When Sr₂ZnN₂ (I4/mmm) is calculated with hybrid DFT (HSE06) (remark: or more), the hole mass in HSE06, in the heaviest direction is 50 mₑ.

We ran r2SCAN with independent particles and HSE06's gap, where absorption reaches 1 per μm on Ti₄Nb₂O₁₃ (C2/c) (remark: 0.38 eV above the gap) and found that its photon energy at which absorption reaches 1 per μm is 4.02 eV.

When Ba₂Pb₂Al₂O₇ (P-3m1) is calculated with hybrid DFT (HSE06), the volume is 17 Å³ per atom.

We ran DFT (r2SCAN) on VFeP (F-43m) and found that its energy of formation is -0.6 eV per atom.

We ran r2SCAN+rVV10 on LiBr₃·H₂O (Cm) and found that its theoretical least direct gap is 2.18 eV.

When KSrBiZrO₆ (F-43m) is calculated with hybrid DFT (HSE06), the theoretical band gap is 3.3 eV.

We ran DFT (r2SCAN) on Li₃WO₄ (P-1) and found that its volume is 9 Å³ per atom.

We ran DFT (r2SCAN) on Na₂(NO₂)(NO₃) (P1) and found that its energy of formation is -0.9 eV per atom.

We ran the learned potential PET-MAD, at its own relaxed structure and not DFT's on Hg₇Cd₂Se (I-4m2) and found that its volume, as a learned potential alone relaxes it is 25.78 Å³ per atom, its formation energy, as a learned potential alone relaxes it is -0.084 eV per atom and its energy above rivals, as a learned potential alone relaxes it is 70 meV per atom.

When Cs₄KLiGa₂F₁₂ (R-3m) is calculated with DFT (r2SCAN), the electronic permittivity is 2.20, the lowest optical vibration at Γ is 49 cm⁻¹, the highest vibration at Γ, with the longitudinal shift is 567 cm⁻¹ and the mean frequency of the polar vibrations is 88 cm⁻¹.

We ran DFT (r2SCAN) on YFeSi₂ (P2₁/m) and found that its density is 5.15 g/cm³, its energy above competing phases is -13 meV/atom, its cohesive energy is 5.16 eV/atom and its states at Fermi level is 0.37 per eV per atom.

We ran DFT (r2SCAN) on In₂TiO₅ (Pnma) (remark: without LO-TO splitting) and found that its top optical phonon is 812 cm⁻¹.

When Ba₅Mg₃₀P₇ (P4/mmm) is calculated with DFT (r2SCAN), the volume is 24 Å³ per atom.

We ran DFT (r2SCAN) on SrN (C2/m) and found that its density is 3.95 g/cm³, its energy above competing phases is -29 meV/atom and its cohesive energy is 3.97 eV/atom.

We ran hybrid DFT (HSE06) on LiZnSb (F-43m) and found that its theoretical least direct gap is 1.65 eV and its theoretical band gap with spin-orbit coupling is 1.14 eV.

We ran r2SCAN, of the electrons alone, at long wavelengths on Bi₂O₂S (Cmce) and found that its birefringence is 0.279 and its refractive index is 3.095.

We ran DFT (r2SCAN) on Au₂SO₃ (R-3) and found that its volume is 20 Å³ per atom.

When LiZrNSe (Pmmn) is calculated with r2SCAN+rVV10, the energy of formation is -1.7 eV per atom.

When Li₃MgPt₂Ge₂ (P-4m2) is calculated with r2SCAN, for the best-conducting or the mean polarisation, the energy of the lowest plasmon for the best-conducting or the mean polarisation is 2.55 eV.

When RuBe (Pm-3m) is calculated with DFT-PBEsol, the energy of formation is -0.1 eV per atom.

We ran r2SCAN+rVV10 on Zr2Te4O11Cl2 (P-1) and found that its lowest optical vibration at Γ is 49 cm⁻¹, its highest vibration at Γ, with the longitudinal shift is 942 cm⁻¹ and its least principal static permittivity is 10.98.

We ran an optimally tuned hybrid (PBE-based) on Rb2Sn2O3 (R-3m) and found that its tuned share of exact exchange at short range is 39.1 % and its spread of the Wannier function that it's tuned on is 4.26 Å².

We ran r2SCAN+rVV10 on HgZnCr₂O₈ (Pm) and found that its net moment is 0.0 μB per atom.

We ran hybrid DFT (HSE06) on WS4 (C2) and found that its theoretical band gap is 1.9 eV.